Calculated properties

The F-Cl pair (F_i–Cl_O) in monoclinic ZrO2 (space group P2_1/c, #14) (charge +1, spin 1/2, on the O site with 3 Zr at a mean 2.09 Å, about C1 symmetry, nucleus: Zr with 7 O at 2.04 to 2.36 Å and 1 Cl at 2.92 Å, 2.18 Å from the atom with the most spin) was studied in r²SCAN on HSE06 geometries (remark: this charge is never the stable one; the isotropic part lacks core polarization; in a test radical the isotropic part was over 25% off the all-electron value), where its axial ⁹¹Zr hyperfine coupling b (A∥ = a + 2b) equals 0.49 MHz.